First-principles data

| compound | space group | system | theory | result |
|---|---|---|---|---|
| TaAlIr₃ | Cmcm, No. 63 | - | PBEsol | elastic Debye temperature 321.7 K |
| Ru₄NiPdAl₄ | Amm2, No. 38 | under uniaxial strain of -1.5% in the [001] direction | HSE06 | volume 13.1 Å³/atom |